DFT results

Crystal; Symmetry; Method; Result
B6 Hf1 Ta4; #65; DFT-r2SCAN; "plasma frequency 4.25 eV; rms Fermi velocity ⟨v_F²⟩^(1/2) 7.14 ×10⁵ m/s; resistivity–mean free path product (ρλ) 20.3 ×10⁻¹⁶ Ω m²; minimum plasma energy ħω_p 4.03 eV; maximum plasma frequency 4.63 eV; ρ_0λ along the best axis 16.9 ×10⁻¹⁶ Ω m²"
Pt3 Sc4 Zn1; #166; DFT-r2SCAN; "wavelength of the dip in R(λ) 450 nm; R_min at the reflectivity dip 24 %"
Ge1 H2 S3; #44; r2SCAN+rVV10; V/N 18.3 Å³ per atom
Ni1 O6 Pd1 Y2; #12; r2SCAN+U; "⟨V_Bader⟩(Y) 12.7 Å^3; ⟨V_Bader⟩(Ni) 8.2 Å^3; ⟨V_Bader⟩(Pd) 10.7 Å^3; ⟨V_Bader⟩(O) 11.7 Å^3"
Yb2MnS4 thiospinel; -; DFT-r2SCAN; V/N 23.4 Å³ per atom
C11H15NO2; P21; r2SCAN+rVV10; "energy above the ground-state hull 166 meV atom⁻¹; cohesion energy 4.69 eV atom⁻¹; mass per unit volume 1.37 g/cc"
Mg1 Sr2 Zn2; #127; DFT-r2SCAN; "shortest Zn–Zn distance 2.55 Å; shortest Sr–Zn bond length 3.25 Å; shortest Mg–Zn bond length 3.32 Å"
potassium manganese phosphate; #2; r2SCAN+U; "mean net atomic charge of K from Bader analysis 0.88 e; mean net atomic charge of Mn from Bader analysis 1.54 e; mean net atomic charge of P from Bader analysis 3.86 e; mean net atomic charge of O from Bader analysis -1.57 e"
Al1 Y4; #87; DFT-r2SCAN; net magnetic moment μ 0.00 μ_B/atom
Sr5Fe4MoO15; C2/m; r2SCAN+U shifted to the HSE06 gap; "long-wavelength refractive index 3.29; ε_inf 10.8; real refractive index (589 nm) 1.97; double refraction at long wavelengths 0.734; optical anisotropy Δn (589 nm) 0.355; photon energy at which the direct absorption coefficient reaches 1 μm⁻¹ 0.74 eV"
ordered Rb0.5K0.5TlTe; #164; r2SCAN + SOC; E_g (r2SCAN+SOC) 1.21 eV
Fe2 Li3 O6 Ti1; #2; DFT-HSE06; calculated band gap E_g 1.74 eV
Be5 Co1; #216; DFT-r2SCAN; partial DOS of Co 3d states at E_F per eV and Co atom 1.39
Cu1 Li2 Mg2 Pd1 Sn2; #115; DFT-r2SCAN; "ε″ (interband, 0.5 eV) 62; ε″ (interband, 0.75 eV) 16; ε″ (interband, 1 eV) 5.3; ε″ (interband, 1.25 eV) 3.3; ε″ (interband, 1.5 eV) 3.2; ε″ (interband, 2 eV) 7.2"
B3 H2 Na3 O7; #62; DFT-HSE06; "calculated smallest direct band-gap energy E_g,dir 6.46 eV; calculated fundamental gap including spin–orbit effects 6.41 eV"
Ac4 S3 Si1; #139; r2SCAN+rVV10; formation energy per atom -1.98 eV atom⁻¹